DFT results

clean NiSi(010) slab (Miller indices referred to the Pnma cell with b shortest), surface Si atom (bonded to 4 Ni and Si, and to Ru of the adsorbate; 0.2 Å above the adsorbate-free surface's top heavy atom; one of 2 alike) beside intact adsorbed RuCp2, θ = 0.89 nm⁻² by r²SCAN+rVV10 (remark: the thin slab distorts; the surface is metastable, as it has a lower form; partly dissociated, with a bond stretched by over 18%) -> shortest Si–Ni bond 2.27 angstrom, max. Si-Ni bond distance 2.46 angstrom, Si-Si bond distance 2.57 angstrom, interatomic distance of the Si-Ru bond (substrate to adsorbate) 2.43 angstrom